DFT results

Q: What does r2SCAN with HSE06 band edges give for Nb$_{Hf}$ in tetragonal strontium hafnate (space group I4/mcm) (in the growth that favours it most) (remark: further charges may be stable; The perfect crystal gains by a distortion that a defect or a carrier set off in another calculation, so it is probably unstable at 0 K, and these numbers are for the undistorted form)?
A: The defect formation energy at the valence band maximum (q = +1) is -3.96 eV, the defect formation energy at the valence band maximum (q = 0) is 0.52 eV, the defect formation energy at the valence band maximum (q = -1) is 5.39 eV and the defect formation energy at the valence band maximum (q = -2) is 10.79 eV.

Task: estimate the r2SCAN with HSE06 band edges result for O$_{i}$ in barium zirconium oxide Ba$_4$Zr$_3$O$_{10}$ (space group I4/mmm) (in the growth that favours it most) (remark: further charges may be stable).
Answer: defect formation energy at the valence band maximum (q = +2) 0.96 eV

Q: What does r2SCAN+rVV10 with HSE06 band edges give for Mn$_{Ga}$ in ordered Ga$_{0.2}$Al$_{0.8}$Sb (space group Imm2) (in the growth that favours it most) (remark: further charges may be stable)?
A: The defect formation energy at the valence band maximum (q = 0) is 1.13 eV.

Q: What does r2SCAN with HSE06 band edges give for C$_{O}$ in GeO$_6$Te$_2$ (space group P2$_1$/c) (site 4e at 0.29 0.15 0.99, in the growth that favours it most)?
A: The defect formation energy at the valence band maximum (q = +4) is -3.13 eV and the defect formation energy at the valence band maximum (q = +3) is -1.26 eV.

Q: What does r2SCAN with HSE06 band edges give for Fe$_{Ta}$ in strontium gallium tantalum oxide SrGaTaO$_5$ (space group C2/c) (in the growth that favours it most)?
A: The defect formation energy at the valence band maximum (q = +1) is 0.89 eV.

Task: estimate the r2SCAN with HSE06 band edges result for O vacancy in Cd4OS3 (space group Pmn21) (in the growth that favours it most) (remark: further charges may be stable).
Answer: defect formation energy at the valence band maximum (q = +2) -1.42 eV, defect formation energy at the valence band maximum (q = +1) -0.01 eV and defect formation energy at the valence band maximum (q = 0) 0.51 eV

Task: estimate the r2SCAN with HSE06 band edges result for interstitial C in rutile TiO2 (space group P42/mnm) (in the growth that favours it most).
Answer: defect formation energy at the valence band maximum (q = +4) -7.68 eV and defect formation energy at the valence band maximum (q = +3) -4.57 eV

Task: estimate the r2SCAN with HSE06 band edges result for Al$_{Sn}$ in cadmium tin fluoride CdSnF$_6$ (space group R-3) (in the growth that favours it most) (remark: further charges may be stable).
Answer: defect formation energy at the valence band maximum (q = 0) 1.07 eV

Task: estimate the r2SCAN with HSE06 band edges result for Sr$_{Bi}$ in strontium bismuth oxide SrBi$_2$O$_6$ (space group P-31m) (in equilibrium with the phases into which the crystal would decompose) (remark: further charges may be stable).
Answer: defect formation energy at the valence band maximum (q = +3) -0.62 eV

Q: What does r2SCAN with HSE06 band edges give for Gd$_{Pd}$ in CuPdS$_3$Sb (space group P2$_1$2$_1$2$_1$) (in the growth that favours it most) (remark: further charges may be stable)?
A: The defect formation energy at the valence band maximum (q = +1) is 1.37 eV.

Task: estimate the r2SCAN with HSE06 band edges result for B$_{C}$ in Al$_5$C$_3$N (space group P6$_3$mc) (site 2a at 0 0 0.35, in the growth that favours it most).
Answer: defect formation energy at the valence band maximum (q = 0) 0.79 eV

Q: What does r2SCAN with HSE06 band edges give for K on Zn's site in ZnInGaO4 (space group R3m) (in the growth that favours it most) (remark: further charges may be stable)?
A: The defect formation energy at the valence band maximum (q = +1) is 4.05 eV, the defect formation energy at the valence band maximum (q = 0) is 3.54 eV and the defect formation energy at the valence band maximum (q = -1) is 4.54 eV.